a V_O–NH complex near the m-HfO₂(001)/a-SiO₂ interface (2.0 Å into the a-SiO₂ from interface 1) was studied in r2SCAN (remark: one site in one model; not checked against measurements), where its passivation reaction energy (negative if exothermic) exchanging atoms with N2 molecules and H2 molecules (Fermi level at mid-gap of monoclinic HfO2) equals -1.00 eV and its passivation reaction energy (negative if exothermic) from NH3, releasing H2 (Fermi level at mid-gap of monoclinic HfO2) equals -0.01 eV.